DySBr (#59)
functional: r²SCAN+rVV10
remark: 4f moments left out
magnetic moment: 0.00 μB/atom